Calculated properties

the La-Co-Cu compound La$_4$Co$_2$Cu (#166) was studied in r2SCAN, where its energy of formation equals 0.03 eV/atom.